Calculated properties

Formula  Symmetry  System  Method  Remark  Result
NiSBr  -  nanosheet  LDA  -  density of states within about 0.2 eV of the Fermi energy 0.634 states/eV per atom
AuCuAl4  Cccm  -  MACE-MPA-0 (machine-learned potential)  -  ΔE_f -0.19 eV atom⁻¹
ordered Hg0.25Zn0.75Te  Amm2, orthorhombic  -1% [010] uniaxial strain  HSE06@PBE  -  computed direct band gap 1.471 eV
B2NP  R3m  -  MACE-MPA-0 (machine-learned potential)  -  C44 125.6 GPa
SnO2 (tin dioxide)  P3121, trigonal  -  rSCAN  doubtful: it includes the strain energy of another functional's geometry  energy relative to the P3221 phase 0.01 meV per atom
Si2GeO6  C2  -3% biaxial strain in the (001) plane  rigid-ion Morse (force field)  -  energy relative to the unstrained structure 6.105 meV per atom; average in-plane stress (tensile positive) -2.496 GPa
Au2AgIn  P-6m2, hexagonal  -  SevenNet-l3i5 (machine-learned potential)  -  ΔE_f -0.04 eV atom⁻¹
inverse spinel MgGa2O4  Imma  -  LDA  -  computed direct band gap 2.625 eV
ZrW3TiC5  R3m, rhombohedral  -  rSCAN  -  density of states within about 0.2 eV of the Fermi energy 0.415 states/eV per atom
TiSnS4  Pc, monoclinic  under biaxial strain of +2.4% in the (001) plane  PET-OMat-S (machine-learned potential)  doubtful: it relaxed to a cell whose proportions differ from the given one's by over 8%  energy relative to the unstrained structure 3.186 meV per atom; average in-plane stress (tensile positive) 0.739 GPa
PtV  P4/mmm, tetragonal  -  WC  -  computed band gap 0.00 eV
Zr2GeSiO8  I-4, tetragonal  -3.6% [001] uniaxial strain  HSE06@PBE  -  computed band gap 6.21 eV
B2 NiMn  Pm-3m  at 1.5 GPa  PBEsol+SOC  -  density of states within about 0.2 eV of the Fermi energy 0.762 states/eV per atom; ⟨v_F⟩ 2.942 10⁵ m/s; largest on-site spin moment 3.364 Bohr magnetons
LaLuO3 (lanthanum lutetium oxide)  P3m1, trigonal  -  PBEsol  -  ΔE_f -3.59 eV atom⁻¹
Ba3TaTi2O9  P4/mmm, tetragonal  under biaxial strain of +2% in the (001) plane  r2SCAN  -  computed band gap 0.00 eV
LiNiSn4  I4/mcm, tetragonal  -  PBE  -  largest on-site spin moment 0.000 Bohr magnetons